DFT results

| compound | system | method | remark | adsorption energy with surface reaction, referenced to the gas-phase molecule (exothermic negative) [eV] |
|---|---|---|---|---|
| AlMe3 adsorbed on α-cristobalite SiO2(101) with 4.9 Cl per nm² | coverage 0.61 per nm², reacted: split into AlC2H6Cl (with Cl from the surface, unbound) and CH3 (on Si), 1 Al-C bond opened | RPBE-D3//r2SCAN+rVV10 | not checked against measurements; counts from the monomer, though the vapour can be largely dimers; other products may be lower | -1.35 |